DFT results

crystal & system & theory & remark & standard Gibbs energy change at 25 °C [kJ/mol] \\
\hline
aqueous conversion of [Ca(C2H3O2)(H2O)6]⁺ (dodecahedral, singlet, ligand bound by 2 carboxyl O) to [Ca(C2H3O2)(H2O)5]⁺ (pentagonal bipyramidal, singlet, ligand bound by 2 carboxyl O) & balanced by liquid water; ligand, in any protonation state: acetate & r2SCAN-D4/SMD//B3LYP-D4 with no outer waters & not checked against measurements & -1.4 \\
aqueous conversion of [Fe(C7H6N2)(OH)(H2O)4]²⁺ (octahedral, sextet, ligand bound by 1 ring N, protonated at ring N) to [Fe(C7H6N2)(OH)(H2O)3]²⁺ (trigonal bipyramidal, sextet, ligand bound by 1 ring N, protonated at ring N) & balanced by liquid water; ligand, in any protonation state: benzimidazole & LC-ωPBE-D3(BJ)/SMD//B3LYP-D4 with no outer waters & not checked against measurements & 12.0 \\
aqueous conversion of [Ru(OH)4(H2O)2] (octahedral, triplet) to [Ru(OH)4(H2O)2] (octahedral, singlet) & - & LC-ωPBE-D3(BJ)/SMD//B3LYP-D4 with no outer waters & not checked against measurements & 38.4 \\
aqueous conversion of [Fe(CN)2(H2O)4] (octahedral, quintet, ligand bound by 2 C) to [Fe(CN)2(H2O)3] (trigonal bipyramidal, quintet, ligand bound by 2 C) & balanced by liquid water; ligand, in any protonation state: cyanide & LC-ωPBE-D3(BJ)/SMD//B3LYP-D4 with no outer waters & not checked against measurements & -10.1 \\
aqueous conversion of [SiO2F2]²⁻ (tetrahedral, singlet) to [SiF2(OH)4]²⁻ (octahedral, singlet) & water in the balanced reaction taken as liquid & PBE0-D3(BJ)/SMD//B3LYP-D4 with no outer waters & not checked against measurements & 13.9 \\
the aqueous conversion of [Bi(OH)3(H2O)] (seesaw, singlet) to [Bi(OH)3(H2O)2] (square pyramidal, singlet) & balanced by liquid water & ωB97M-V/SMD//B3LYP-D4 with 12 explicit outer waters and a learned potential's vibrations & not checked against measurements; unsure by about 10 kJ/mol & 4.0 \\
aqueous conversion of [Hf(HPO4)(H2O)6]²⁺ (dodecahedral, singlet, ligand bound by 2 phosphoryl O, protonated at phosphoryl O) to [Hf(H2PO4)(OH)(H2O)4]²⁺ (pentagonal bipyramidal, singlet, ligand bound by 2 phosphoryl O, protonated at phosphoryl O ×2) & balanced by liquid water; ligand, in any protonation state: phosphate & PBE0-D3(BJ)/SMD//B3LYP-D4 with no outer waters & not checked against measurements & -4.5 \\
aqueous conversion of [NbO(OH)3(H2O)2] (distorted octahedral, singlet) to [NbO(OH)3] (tetrahedral, singlet) & water in the balanced reaction taken as liquid & PBE0-D3(BJ)/SMD//B3LYP-D4 with no outer waters & not checked against measurements & -12.2 \\